Computed values

Crystal  Space group  System  Method  Result
wurtzite AlN  P63mc  O on N's site next to Zn on Al's site  PBE0  donor level (+/0) above Ev 0.56 eV
β-Ga2O3  C2/m  Ge on Ga's site next to S on O's site  r2SCAN  transition level (3+/+) above Ev 0.22 eV
Ba2FeNi2N2  Cmce  (001) surface, ending in half a plane of Fe over Ba  r2SCAN  direction-averaged surface stress (tensile positive) 1.5 N/m
Cd₀.₇₅Fe₀.₂₅Se  P6₃mc, #186  random mixed crystal  r2SCAN+rVV10  average Cd–Se nearest-neighbor distance 2.64 Å; average Fe–Se nearest-neighbor distance 2.46 Å